{"formula": "Al1 O6 Sr2 Ta1", "sg": "#12", "xc": "DD-r²SCANH+SOC", "calculated smallest valence-to-conduction band gap at the same k-point [eV]": 6.253}
{"formula": "VZr2CN2", "sg": "Imm2", "xc": "PBEsol", "polycrystalline P-wave velocity [km/s]": 8.282, "vt (polycrystal) [km/s]": 4.803, "elastic Debye temperature θD [K]": 712.5}